Pd8SbP2 (C2/m) was studied in DFT-PBEsol, where its bulk modulus equals 181 GPa.
Within DFT (LDA), cubic Mn2O3 is found to have a net magnetic moment of 1.40 μB/atom.
Ba4GaTaO8 (Cmmm) was studied in DFT-PBEsol (remark: doubtful), where its mean electron effective mass equals 0.52 m_e.
V3SnO8 (P2) ((100)-plane biaxial strain: +1.5%) was studied in DFT-PBEsol, where its density of states within about 0.4 eV of the Fermi level equals 0.446 states/eV per atom, its spin polarisation near the Fermi level equals 88.68 %, its largest spin moment on one atom equals 1.140 μB, its energy relative to the unstrained cell equals 4.015 meV/atom and its mean in-plane stress, positive in tension equals 4.418 GPa.
Ga3Al5As3Sb5 (R3m) was studied in DFT (r2SCAN), where its volume equals 26.8 Å³/atom.
Within r2SCAN+rVV10, Sn2SeTe (Pmn21) is found to have a density of 6.173 g/cm³, a mean distance to the nearest neighbour of 2.848 Å, a lattice constant a of 4.268 Å, a lattice constant b of 11.84 Å, a lattice constant c of 4.729 Å and a mean distance from the Sn site to its 3 nearest neighbours of 2.871 Å.
HfZrSi2 (P4/mmm) (+3% uniaxial deformation along [100], cell otherwise fixed) was studied in WC, where its density of states within about 0.2 eV of the Fermi level equals 0.259 states/eV per atom and its mean Fermi velocity equals 3.788 10⁵ m/s.
Within MVS, Ba3Ag3AuIn2 (Cm) ((100)-plane biaxial strain: -1%) is found to have a calculated band gap of 0.00 eV.
Within hybrid DFT (HSE06), Hf3ZrRu4 (C2/m) is found to have a calculated band gap of 0.00 eV.
C7H4NiO2S7 (C2/c) was studied in r2SCAN+D3(BJ) (remark: doubtful), where its mean electron effective mass equals 5.50 m_e.
WMoSSe3 (P21/m) (at a pressure of 0.5 GPa) was studied in vdW-DF2, where its hole mass (harmonic mean over directions) equals 0.988 m_e.
BaSnV2O8 (P-3m1) (on the lattice of BaTiV2O8) was studied in DFT (r2SCAN), where its mean distance to the nearest neighbour equals 1.806 Å and its mean distance from the Sn site to its 6 nearest neighbours equals 2.016 Å.